DFT results

Compound	Space group	System	Method	Result
Fe3Al2Si3	P-1, no. 2	Hg at the Al position (15-fold site), 1 of 8 replaced	r2SCAN	cell parameter a 4.576 Å; unit-cell parameter b 6.299 Å; unit cell dimension c 7.486 Å; average distance from the dopant site to its 15 nearest neighbors 2.830 Å; ΔV/V (per-atom volumes) 1.907 %
BaCaCo2O5	P4/mmm, no. 123	-	r2SCAN	cell parameter a 3.838 Å; unit cell dimension c 7.521 Å; density 5.624 g/cm3; ⟨d_NN⟩ 2.084 Å; mean Co–neighbor distance (5 nearest neighbors) 1.943 Å
Mo3NiB3	Cmcm, no. 63	Nb at the Mo position (15-fold site), 1 of 18 replaced	r2SCAN	cell parameter a 3.183 Å; unit-cell parameter b 8.424 Å; unit cell dimension c 10.74 Å; average distance from the dopant site to its 15 nearest neighbors 2.618 Å; ΔV/V (per-atom volumes) 0.464 %
BaHfP2	R-3m, no. 166	-	r2SCAN	cell parameter a 3.960 Å; unit cell dimension c 21.64 Å; density 6.405 g/cm3; ⟨d_NN⟩ 2.805 Å; min. internuclear distance 2.681 Å